Simulation summary

We ran r2SCAN+rVV10 on the reaction Al(iBu)3 → C12H26Al* + H* (by C-H scission; Al(iBu)3 = triisobutylaluminium) at a full inhibitor layer of aniline (bound by aniline → C6H6N* + ½ H2; 1.9 per nm²) on bare Ru(0001) surface (1.57 nm² cell) and found that its transition-state C–H distance (reacting atoms) is 1.56 Å, its transition-state H–Ru distance (reacting atoms) is 1.64 Å and its transition-state C–Ru distance (reacting atoms) is 2.28 Å.